First-principles data

With HSEsol, we obtain for O₃RhSc (space group Ibca, no. 73) a net magnetization of 0.00 μ_B/atom.

With r2SCAN, we obtain for Mg₄NbRh₄Sc (space group Cmmm, no. 65) a net magnetization of 0.00 μ_B/atom.

Calculations on Ba3Sr9Bi4Br12 (space group Pmmm) with HSE06 yield a net magnetization of 0.00 μ_B/atom.

With r2SCAN+rVV10, we obtain for CsMgSScSe₂ (space group P2/m, no. 10) a net magnetization of 0.00 μ_B/atom.

With r2SCAN, we obtain for Ag₂PdTe (space group Cmcm, no. 63) a net magnetization of 0.00 μ_B/atom.

Calculations on GdO (space group R-3m) with r2SCAN+rVV10 yield a net magnetization of 0.00 μ_B/atom.

Calculations on La₂Mo₂O₉ (space group P1, no. 1) with r2SCAN yield a net magnetization of 0.00 μ_B/atom.

Calculations on Mg8Ni15RhO24 (space group Cm) with r2SCAN+U yield a net magnetization of 0.65 μ_B/atom.

Calculations on BFe₁₄La₂ (space group P4₂/mnm, no. 136) with r2SCAN yield a net magnetization of 2.00 μ_B/atom. In the lab, BFe14La2 (phase not stated) shows a saturation moment per atom of 1.8 μB (single crystal, 4.2 K).

With HSE06, we obtain for ScCrTa2O8 (space group Imm2) a net magnetization of 0.00 μ_B/atom.

Calculations on B₂BiKO₆Sr (space group P2₁/m, no. 11) with r2SCAN+rVV10 yield a net magnetization of 0.00 μ_B/atom.

With HSE06, we obtain for GaMnO₃ (space group Ibca, no. 73) a net magnetization of 0.00 μ_B/atom.

With r2SCAN+rVV10, we obtain for Sr8Zn4Ta3SbO20F4 (space group P1) a net magnetization of 0.00 μ_B/atom.

With r2SCAN, we obtain for Ti7CuC6N2 (space group Fm-3m) a net magnetization of 0.00 μ_B/atom.

Calculations on Ca₂MgSi₃ (space group Pnnm, no. 58) with PBEsol yield a net magnetization of 0.00 μ_B/atom.

Calculations on TcAlGe (space group Cmcm) with r2SCAN yield a net magnetization of 0.00 μ_B/atom.

Calculations on CsIrO₃ (space group P6₃/mmc, no. 194) with r2SCAN yield a net magnetization of 0.00 μ_B/atom.

With r2SCAN+rVV10, we obtain for CsSc₁₆Te₂₀ (space group P2/m, no. 10) a net magnetization of 0.00 μ_B/atom.

With PBEsol, we obtain for LuAP (AlLuO₃) a net magnetization of 0.00 μ_B/atom.

Calculations on BiIrSe (space group Pbca) with r2SCAN+rVV10 yield a net magnetization of 0.00 μ_B/atom.

Calculations on HN₇₁W₄ (space group P1, no. 1) with HSE06+D3 yield a net magnetization of 0.00 μ_B/atom.

Calculations on CsGeNaP₄Zn (space group I4̄, no. 82) with r2SCAN+rVV10 yield a net magnetization of 0.00 μ_B/atom.

With r2SCAN, we obtain for B₄Hf₂N₃Sc₃ (space group R3̄m, no. 166) a net magnetization of 0.00 μ_B/atom.

With r2SCAN, we obtain for Hg₂STeTi (space group P3̄m1, no. 164) a net magnetization of 0.00 μ_B/atom.